Calculated properties

| formula | system | method | remark | Gibbs energy of reaction at 298 K and 1 bar [kJ/mol] | Gibbs energy of reaction at 500 K and 1 bar [kJ/mol] | Gibbs energy of reaction at 700 K and 1 bar [kJ/mol] |
|---|---|---|---|---|---|---|
| gas-phase reaction NbCl5(NCMe) → NbCl5 + MeCN | NCMe: acetonitrile | ωB97M-V//PBE0-D3(BJ) | not checked against measurements | 27 | -3 | -33 |